Computed values

In-Zn-O in the amorphous phase (In:Zn at. ratio 1:5), O atom (neighbours Zn at 1.95 Å (which has 4 O), Zn at 2.01 Å (4 O), Zn at 2.01 Å (4 O), In at 2.19 Å (5 O)), undefected host, quenched structure no. 2, broadening width 1 eV, energies corrected to reproduce the experimental peak in ZnO by LAK with a full core hole on r2SCAN geometries (remark: not checked against measurements; a learned potential made the glass) => O K-edge XAS peak cross-section (1st of 4 peaks) 0.93 Mb, σ_abs at O K-edge peak 2 of 4 0.86 Mb, photoabsorption cross-section σ at the 3rd of 4 O K-edge peaks 0.48 Mb, O K-edge NEXAFS peak height (absolute cross section, 4th of 4 peaks) 0.43 Mb
elemental tantalum (Ta) (Im-3m, cubic), substitutional Cd dopant (Cd_Ta) by RPBE on r2SCAN geometries (remark: not checked against measurements) => solution energy of Cd relative to bulk Cd 0.82 eV
ScBr3 + SiCl4 → ScBr2Cl + SiBrCl3 (gas-phase ligand exchange) by PW6B95-D3(BJ)//ωB97X-D3(BJ) (remark: not checked against measurements) => ΔH‡ (298 K, singlet path, vs. separated reactants) 35.4 kJ/mol
Ga-Zn-O in the amorphous phase (Ga:Zn at. ratio 2:1), O atom (bonded to 3 Ga and 1 Zn; 2.63 Å from the defect) at an O vacancy holding one H (charge +1; as H on metal; the missing O was bonded to 3 Ga; nearest metals Ga at 1.7 Å, Ga at 2.1 Å, Ga at 3.0 Å, Ga at 3.0 Å and Zn at 3.1 Å) by LAK on r2SCAN geometries (remark: such values missed their lab check; a learned potential made the glass) => ¹⁷O QCC (C_Q) -2.64 MHz
GeSe2 (amorphous), reaction Ge-Se + NH3 → Ge-NH2 + H-Se of one molecule with one Ge-Se bond, for one 2.37 Å Ge–Se bond chosen for its low-energy transition state, attacked Ge coordinated by 4 Se, leaving Se by 2 Ge, Ge–Se–Ge angle 101° by r2SCAN+rVV10 (remark: barely checked against measurements; a learned potential made the glass; probably about 0.2 eV too low, to judge by coupled cluster on molecules; a higher saddle may lie on the way) => TS energy (relative to the isolated molecule and bare glass) 0.34 eV, energy barrier relative to the most stable pre-reaction complex at the bond 0.75 eV
diamond cubic Si (Fd-3m), Ga on Si's site next to Ga on Si's site, net spin 1 μB at charge -1 and 0 μB at charge -2 by r²SCAN (remark: the pair isn't bound at some charges; from an extrapolated curve; such barriers missed their lab check, and real ones can be far lower) => classical hole trapping barrier from configuration-coordinate potential energy curves, defect charge -2 before capture 0.72 eV
isolated Ti adatom on Al(111) under 1.5% biaxial compressive strain by GGA-PBEsol (remark: not checked against measurements) => adatom migration barrier for hopping in the most favorable direction 0.098 eV
GaF3(01-12) at its fivefold site, reaction Ga(NH2)2* + F* + NH3(g) → Ga(NH2)3* + HF(g) at a top Ga atom (originally bonded to 5 F), 2.01 nm² cell by HSE06-D3(BJ)//r2SCAN+rVV10 (remark: not checked against measurements; a state may be metastable) => reaction energy of the ligand's uptake 0.16 eV